DFT results

Task: estimate the RPBE//r2SCAN+rVV10 result for the etch step (*Si)2(*SiH)SiF + HF(g) → (*Si)(*SiH)SiF2 + *SiH (HF breaking the Si-Si back bond; biaxially strained by +2%) on H-Si(100) surface (2×1, 1 H on each dimer atom) (A_cell = 1.23 nm²) (remark: r2SCAN+rVV10 missed its lab check on barriers).
Answer: activation barrier relative to the adsorbed reactants 1.55 eV, energy of the transition state with respect to the infinitely separated reactants 1.46 eV and activation energy of the reverse reaction 1.89 eV

Task: estimate the HSE06-D3(BJ)//r2SCAN+rVV10 with a ωB97M-V cluster correction result for the etch step (*O)HfF3 + HCl(g) → *OH + HfClF3(g) (HCl breaking the last Hf-O back bond; once the site has reacted with 2 HF; Hf in place of the reacting Si atom; the site also has a dative bond to *OH) on α-cristobalite SiO2(101) with 4.9 single silanols per nm² (1.63 nm² cell) (remark: r2SCAN+rVV10 missed its lab check on barriers; a higher saddle may lie on the way; the products lie above the transition state; the reference surface relaxed to a lower form; the saddle covers only a later part of the step).
Answer: activation barrier relative to the adsorbed reactants 0.70 eV, energy of the transition state with respect to the infinitely separated reactants 0.40 eV and overall activation barrier including desorption (largest uphill energy difference from any state to a later one) 1.67 eV

Q: What does r2SCAN+rVV10 give for the reaction Si2H6(g) → Si2H5* + H* (dissociative adsorption) at the two atoms of one dimer (bare Si and bare Si) on clean Si0.5Ge0.5(001)-2×1, strained to the lattice of Si (−2.0%) (2.36 nm² cell) (remark: this method missed its lab check on barriers; one random arrangement of the alloy)?
A: The activation barrier relative to the adsorbed state is 0.15 eV, the ETS − E(separated reactants) is -0.46 eV, the reverse reaction barrier is 2.09 eV and the overall activation energy, largest rise from any state to a later one is 0.15 eV.